DFT results

Compound; Symmetry; System; Functional; Density of electronic states g(E) within roughly 0.4 eV on either side of the Fermi level [states/eV per atom]
Pd2B; Pnnm, orthorhombic; In-for-Pd substitution, 1/16 substitution; HSE06; 0.188
Hf4C2SbTe; P-6m2, hexagonal; N-for-C substitution, 1/8 substitution; optPBE-vdW; 0.347